Computed values

## zinc-blende AlP (F-43m), substitutional ruthenium impurity at the aluminum site, charge +1
HSE06 hybrid DFT results
isotropic on-site force constant of Ru: 18.2 eV/Å²

## Ga1 P1, substitutional ruthenium impurity at the gallium site, charge +1
GGA-PBEsol results
remark: from a small supercell, whose images affect the defect strongly
isotropic on-site force constant of Ru: 19.2 eV/Å²